DFT results

When triclinic CsSe<sub>3</sub>S<sub>3</sub> (P-1) is calculated with r2SCAN+rVV10, the volume is 31 Å³/atom. When tetragonal Mo<sub>2</sub>WSc (P4/nmm) is calculated with DFT-r2SCAN, the volume is 18 Å³/atom. We ran DFT-HSE06 on monoclinic Zn<sub>3</sub>Cu<sub>2</sub>SiS<sub>6</sub> (Cm) and found that its volume is 19 Å³/atom. We ran DFT-HSE06 on monoclinic V<sub>5</sub>PtNa<sub>18</sub>Cl<sub>36</sub> (P2) and found that its volume is 26 Å³/atom. We ran DFT-r2SCAN on orthorhombic MgAs (Pbca) and found that its volume is 22 Å³/atom. When rhombohedral CuLi<sub>4</sub>NaSb<sub>2</sub> (R3m) is calculated with DFT-r2SCAN, the volume is 18 Å³/atom. We ran DFT-r2SCAN on rhombohedral Re<sub>5</sub>NbTa<sub>4</sub> (R-3m) and found that its volume is 16 Å³/atom. We ran r2SCAN+rVV10 on KSr7Bi3Te3 (R3) and found that its volume is 36 Å³/atom.